Calculated properties

1. C substituting for Si at the coincidence interface of C54 TiSi2(001) with Si-terminated 3C-SiC(111), one solute atom per 0.59 nm², matched at 3:7 surface cells, rotated by 10.7°, SiC strained by 1.6% and 1%, with a the shortest axis and c the longest: PBEsol (remark: the same calculation in r2SCAN missed its lab check; an idealized interface, with no sites tried inside the SiC; includes a transfer of charge that parted faces wouldn't have) Rice-Wang change in the work of separation per solute atom (negative if embrittling) (solute on the SiC fracture surface) 0.57 eV
2. Ni at the Σ9 (221)[11̄0] symmetric tilt grain boundary in bcc Mo, Mo-site substitution, solute areal density 1.12 nm⁻²: r2SCAN shortest Ni-Mo distance 2.36 Å, Bader charge of the Ni solute -0.72 e, expansion normal to the boundary, relative to the clean one -0.07 Å
3. fcc Cu Σ5(001) twist GB with Ta solute, Cu-site substitution, solute areal density 1.56 nm⁻²: LAK + Landauer transport (remark: the same calculation in r2SCAN missed its lab check on pure metals' clean boundaries; may not be converged) specific resistance added to the clean boundary's 0.359 fΩ m², specific resistance 0.516 fΩ m², mean electron reflection probability 36.3 %, Landauer conductance per area 0.7037 ×10¹⁵ S/m²
4. HZO (Pc), N_O–La_Zr, polar orthorhombic phase, Hf and Zr in alternate (001) planes, charge +1, spin 1/2, on the O site with 2 Hf and 2 Zr at a mean 2.19 Å, about C1 symmetry, nucleus: O with 2 Hf at 2.15 to 2.36 Å and 2 Zr at 2.20 to 2.36 Å, 2.54 Å from the atom with the most spin: HSE06 net p spin on the atom (in its PAW sphere) 0.035 electrons
5. 4H-SiC(0001), with one OH on each top Si atom, reaction O-H* + TiCl4 → O-TiCl3* + HCl (first ligand exchange), 0.98 nm² cell: HSE06-D3(BJ)//r2SCAN+rVV10 with a ωB97M-V cluster correction (remark: r2SCAN+rVV10 missed its lab check on barriers; a higher saddle may lie on the way; on the hexagonally stacked one of this polytype's two terraces) activation barrier (from the adsorbed state) 0.81 eV, transition-state energy (relative to the separated reactants) 0.31 eV, reverse barrier (from the adsorbed products) 1.18 eV, overall barrier (largest rise from any state to a later one, desorption included) 0.81 eV
6. La in place of Al at the 180° domain wall on (10-10) in wurtzite AlN, the zigzag inversion boundary IDB*, charge 0, one defect per 185 Å² of wall, wall moving held flat: HSE06 on r2SCAN+rVV10 geometries (remark: not checked against measurements) barrier for the same area of wall without the defect 5.947 eV
7. the reaction Hf(CH3O)(MeCp)(CH3)* → Hf(MeCp)(CH3)* + CH3O* on Si-terminated HfSi(210) (axes b < c < a): RPBE//rev-vdW-DF2 (remark: this method puts whole depositions too far uphill) reaction energy (each species adsorbed separately) 0.25 eV
8. product complex of the gas-phase ligand exchange Ir(hfac)(CO)2 + SiH3N(CH3)2 → Ir(N(CH3)2)(CO)2 + SiH3OC(CF3)(CHC(CF3)(O)), singlet; hfac: hexafluoroacetylacetonate: ωB97M-V//ωB97X-D3(BJ) (remark: not checked against measurements) enthalpy at 298 K relative to the separated reactants -32.0 kJ/mol
9. AlI₃ on Al/Ir-terminated IrAl(110) with 4.9 preadsorbed I atoms/nm², in-plane cell area 1.02 nm²: optB88-vdW//rev-vdW-DF2 (remark: the same calculation in rev-vdW-DF2 missed its lab check on clean surfaces; it may split as it lands) change in adsorption energy from the clean surface (positive if weaker) 2.18 eV
10. mixed-dimer GaP(001)-(2×4) surface, otherwise clean, reaction PH3(g) + Cl* → PH2* + HCl(g) (exchange with a surface group; the molecule's H atom bonds to the surface group's Cl atom, and the rest of the molecule stays on the surface) at a surface Ga atom, with H bound to one P next to the site, in a cell of 2.36 nm²: r2SCAN+rVV10 (remark: not checked against measurements; a lower path may exist; the barrier may be largely the molecule's release from another site) activation barrier (from the adsorbed state) 1.27 eV, transition-state energy (relative to the separated reactants) 0.52 eV, reverse barrier (from the adsorbed products) 0.11 eV, overall barrier (largest rise from any state to a later one, desorption included) 1.41 eV
11. hexagonal lanthanum oxide (P3̄m1), Caᵢ, ground-state configuration along the migration path: PBEsol (remark: not checked against measurements) lowest principal value of the elastic dipole (positive if it expands the crystal) (charge +2, Fermi level at the valence band top) 9.3 eV, middle principal value of the elastic dipole (positive if it expands the crystal) (charge +2, Fermi level at the valence band top) 10.6 eV, highest principal value of the elastic dipole (positive if it expands the crystal) (charge +2, Fermi level at the valence band top) 10.6 eV
12. amorphous oxide of Ga and Zn in the atomic ratio 1:1, O atom (bonded to 1 Ga and 2 Zn; 2.50 Å from the defect) at an O vacancy (charge 0; the missing O was bonded to 2 Ga and 1 Zn; nearest metals Ga at 1.2 Å, Ga at 1.6 Å, Zn at 2.1 Å, Zn at 2.8 Å and Ga at 3.2 Å): HSE06 on r2SCAN geometries (remark: such values missed their lab check; a learned potential made the glass; the sign means little, as η is near 1) quadrupole coupling C_Q of ¹⁷O 4.56 MHz
13. a-In–Ga–Zn–O with cation ratio In:Ga:Zn = 3:2:1, O atom (bonded to 3 In and 1 Zn; 2.95 Å from the defect) at an O vacancy (charge +2; the missing O was bonded to 1 In and 2 Ga; nearest metals Ga at 1.7 Å, In at 2.4 Å, Ga at 2.9 Å, Ga at 3.0 Å and In at 3.4 Å): LAK on r2SCAN geometries (remark: such values missed their lab check; a learned potential made the glass; includes a lasting rearrangement of the glass) quadrupole coupling C_Q of ¹⁷O -1.77 MHz
14. bare AlN(10-10), C atom (bonded to H and 2 C, and to N of the surface) of intact adsorbed Ru(EtCp)2, coverage 0.59 per nm²: r2SCAN+rVV10 (remark: partly dissociated, with a bond stretched by over 18%) bond length C-H 1.20 Å, bond length C-C 1.51 Å, bond length C-N (to the surface) 1.47 Å, height above the adsorbate-free surface's top heavy atom 1.4 Å
15. an O vacancy with added H near the interface of SiO2 on the polar faces of GaN, 2.5 Å into the amorphous SiO2 from interface 1, the Ga face, (0001), of GaN against SiO2: r2SCAN (remark: one site in one model; the passivant doesn't stay bonded at the defect; not checked against measurements) binding energy (positive if bound) relative to interstitial H 3.9 Å into the amorphous SiO2 (Fermi level at mid-gap of GaN) -0.28 eV, binding energy (positive if bound) relative to interstitial H 3.9 Å into the amorphous SiO2 (Fermi level at the CBM of GaN) 0.44 eV
16. germanium (100) surface (2×1) whose dimers each carry one hydrogen atom and one SH group, with all the groups on the same side of the row, C atom (in C2H6Al; bonded to 3 H and Al; one of 2 alike) of the adsorbed product of the step S-H* + AlMe3 → S-AlMe2* + CH4, surface concentration Γ = 0.78 nm⁻²: HSE06 ΔSCF on r2SCAN+rVV10 geometries (remark: its lab check passed, but had no case like this; the product may have lower forms) core-level C 1s binding energy (from the vacuum level of the adsorbate-free surface, calibrated to one measured line) 288.13 eV